DFT results

Ta$_{2}$Nb$_{5}$V$_{5}$ in P2/m, No. 10 by rev-vdW-DF2 (remark: doubtful: it includes the strain energy of another functional's geometry) => ΔE$_{f}$ 0.08 eV atom⁻¹
Pt2Ni3Sn4 in P3m1 by DFT-HSE06 (remark: doubtful: it includes the strain energy of another functional's geometry) => ΔE$_{f}$ -0.44 eV atom⁻¹
Ca$_{2}$SCl$_{2}$ in R-3m, No. 166, two-dimensional crystal, 1L nanosheet by r²SCAN+D3(BJ) => ΔE$_{f}$ -2.64 eV atom⁻¹
PtAuAg$_{2}$ in P-6m2, No. 187 by DFT (LDA) (remark: doubtful: it includes the strain energy of another functional's geometry) => ΔE$_{f}$ -0.01 eV atom⁻¹
ordered Sn$_{0.25}$Ge$_{0.75}$ in R3m, No. 160 by DFT-PBEsol => ΔE$_{f}$ 0.04 eV atom⁻¹
ordered Cd$_{0.5}$Zn$_{0.5}$Te in I-42d, No. 122 by SCAN+rVV10 => ΔE$_{f}$ -0.44 eV atom⁻¹
Mg2AlGaTe2Se3 in C2/m by BEEF-vdW => ΔE$_{f}$ -0.73 eV atom⁻¹
Cs$_{3}$GaAs$_{2}$ in C2/c, No. 15 by PET-OMat-S (machine-learned potential) => ΔE$_{f}$ -0.45 eV atom⁻¹
Ti8AlSb2 in C2/m by DFT-HSE06 (remark: doubtful: it includes the strain energy of another functional's geometry) => ΔE$_{f}$ -0.34 eV atom⁻¹
La$_{3}$Pd$_{6}$Zn$_{2}$Al in P-3m1, No. 164 by DFT-PBEsol => ΔE$_{f}$ -0.67 eV atom⁻¹
Po$_{2}$Bi$_{2}$S in R-3m, No. 166 by DFT (LDA) => ΔE$_{f}$ -0.28 eV atom⁻¹
CuAuB$_{2}$S$_{4}$ in P1, No. 1 by DFT-r2SCAN => ΔE$_{f}$ -0.28 eV atom⁻¹
Sc$_{4}$Sb$_{3}$AsO$_{12}$ in R3m, No. 160 by DFT (LDA) (remark: doubtful: it includes the strain energy of another functional's geometry) => ΔE$_{f}$ -2.70 eV atom⁻¹
Cd$_{3}$SSe$_{2}$ in Cc, No. 9 by MACE-MPA-0 (machine-learned potential) => ΔE$_{f}$ -0.64 eV atom⁻¹
Cr$_{2}$CuN in Pmmn, No. 59 by DFT-PBEsol => ΔE$_{f}$ -0.22 eV atom⁻¹
Si$_{5}$CGe$_{4}$ in Cm, No. 8 by DFT-HSE06 (remark: doubtful: it includes the strain energy of another functional's geometry) => ΔE$_{f}$ 0.21 eV atom⁻¹